First-principles data

r2SCAN predicts that MgRh5 [Cmmm] has a Mg-site Vzz of -0.06 ×10²¹ V/m², a η of the EFG at Mg of 0.08, a Mg quadrupolar coupling magnitude of 0.311 MHz and a highest nuclear quadrupole resonance frequency of magnesium of 0.093 MHz.
r2SCAN gives double perovskite LiPr2OsO6 a conduction-band density-of-states effective mass of 3.4 m0, a conduction band effective density of states Nc at 300 K of 1.6e+20 cm^-3, a separation between the lowest conduction band and the next one of the same spin of 0.11 eV, a hole effective mass of 2.9 m0, a valence-band density-of-states effective mass of 3.4 m0 and an effective valence band density of states (300 K) of 1.6e+20 cm^-3.
r2SCAN gives ScCoIn5 [P4/mmm] a Co quadrupolar coupling magnitude of 6.30 MHz and a highest nuclear quadrupole resonance frequency of cobalt of 1.35 MHz.
r2SCAN predicts that Sc4Rh3Ir [I4/mmm] has an absorption cross section per unit volume of a small sphere in water from 400 to 700 nm of 23 μm²/μm³ and an absorption cross section per unit volume of a small sphere in water from 700 to 1350 nm of 4.8 μm²/μm³.
r2SCAN predicts that Ca3Pd3TlPb2 [Amm2] has a volume per atom of 23.3 Å3/atom.
r²SCAN+rVV10 gives Ba2BiSbSe5 [Cmc21] a formation energy of -1.25 eV per atom.
HSE06 gives K2NaAs2 [C2/c] a calculated band gap Eg of 0.23 eV.
r2SCAN predicts that La4Si2O7Se3 [I41/amd] has a Si-site Vzz of -2.73 ×10²¹ V/m² and a η of the EFG at Si of 0.90.
r2SCAN predicts that CaLa3In4 [P4/mmm] has a minimum Ca–In interatomic distance of 3.29 angstrom and a minimum La–In interatomic distance of 3.43 angstrom.
r2SCAN gives LiY2AgSe4 [P2/m] a conduction-band density-of-states effective mass of 1.1 m0, a conduction band effective density of states Nc at 300 K of 3e+19 cm^-3, a ΔE to next CB of 0.04 eV, a hole effective mass of 0.63 m0, a valence-band density-of-states effective mass of 1.2 m0 and an effective valence band density of states (300 K) of 3.1e+19 cm^-3.
r²SCAN+U+rVV10 shifted to the HSE06 gap predicts that amarantite (Fe2O(SO4)2·7H2O) has a refractive index for 589 nm light polarised at an angle of 33° to the b-axis of 1.59, a refractive index for 589 nm light polarised at an angle of 33° to the a-axis of 1.66 and an index of refraction at 589 nm for light polarized 5° from the c-axis of 1.67.
r2SCAN predicts that TiPtP [P-62m] has a volume per atom of 14.6 Å3/atom.
r2SCAN gives CoRh2Ir9 [P4/mmm] a modulus of the Co atomic spin moment with SO coupling of 1.96 μB.
r2SCAN gives EuAmO4 [R-3m] a minimum Am–O interatomic distance of 2.15 angstrom and a minimum Eu–O interatomic distance of 2.39 angstrom.
HSE06 gives CZTS (Cu2ZnSnS4) [P-42m] a calculated band gap Eg of 0.98 eV.
r2SCAN predicts that La7In [Fm-3m] has a volume per atom of 34.1 Å3/atom.